With ωB97M-V//r2SCAN+rVV10, we obtain for the reaction GeH4(g) + H* → GeH3* + H2(g) (exchange with a surface group; the molecule's Ge atom gives one of its own H atoms to the leaving group, and takes the surface's) at a surface Si atom on H-covered Si(111) (1.15 nm² cell) (remark: not checked against measurements) an adsorption energy prior to reaction, negative for binding of -0.17 eV, a reaction energy with both reactants and products at infinite separation of -0.29 eV, an energy change from separated reactants to products still adsorbed on the surface of -0.33 eV and an energy required to desorb the gaseous product of 0.04 eV. With rev-vdW-DF2//r2SCAN+rVV10, we obtain for the reaction O-SiMe3* + ZrCl4 → O-ZrCl3* + SiMe3Cl (inhibitor's displacement; following O-H* + SiMe3(NMe2) → O-SiMe3* + HNMe2; the grafted Si is bonded to one O of the surface) on α-cristobalite SiO2(101) with 4.9 single silanols per nm² (1.63 nm² cell) (remark: not checked against measurements) an adsorption energy prior to reaction, negative for binding of -0.81 eV, a reaction energy with both reactants and products at infinite separation of -0.22 eV, an energy change from separated reactants to products still adsorbed on the surface of -0.61 eV and an energy required to desorb the gaseous product of 0.39 eV.